First-principles data

- gaseous WO(OMe), name: methoxooxotungsten: G0W0@ωB97X-D3(BJ)//ωB97X-D3(BJ) (remark: not checked against measurements) BE of occupied level 7 (levels counted from the highest, degeneracies grouped) 12.5 eV, BE of occupied level 8 (levels counted from the highest, degeneracies grouped) 12.8 eV, BE of occupied level 9 (levels counted from the highest, degeneracies grouped) 16.1 eV, BE of occupied level 10 (levels counted from the highest, degeneracies grouped) 16.6 eV, BE of occupied level 11 (levels counted from the highest, degeneracies grouped) 22.7 eV, BE of occupied level 12 (levels counted from the highest, degeneracies grouped) 27.6 eV
- gaseous GeO(OH), name: hydroxooxogermanium: G0W0@ωB97X-D3(BJ)//ωB97X-D3(BJ) (remark: not checked against measurements) BE of occupied level 7 (levels counted from the highest, degeneracies grouped) 13.2 eV, BE of occupied level 8 (levels counted from the highest, degeneracies grouped) 13.9 eV, BE of occupied level 9 (levels counted from the highest, degeneracies grouped) 15.3 eV, BE of occupied level 10 (levels counted from the highest, degeneracies grouped) 15.7 eV, BE of occupied level 11 (levels counted from the highest, degeneracies grouped) 18.5 eV, BE of occupied level 12 (levels counted from the highest, degeneracies grouped) 27.9 eV
- gaseous SiMe(OEt), name: ethoxo(methyl)silicon: G0W0@ωB97X-D3(BJ)//ωB97X-D3(BJ) BE of occupied level 7 (levels counted from the highest, degeneracies grouped) 14.2 eV, BE of occupied level 8 (levels counted from the highest, degeneracies grouped) 14.8 eV, BE of occupied level 9 (levels counted from the highest, degeneracies grouped) 16.3 eV, BE of occupied level 10 (levels counted from the highest, degeneracies grouped) 17.4 eV
- gaseous CH2=C=O, name: ketene: G0W0@ωB97X-D3(BJ)//ωB97X-D3(BJ) (remark: not checked against measurements) BE of occupied level 7 (levels counted from the highest, degeneracies grouped) 25.1 eV, BE of occupied level 8 (levels counted from the highest, degeneracies grouped) 34.6 eV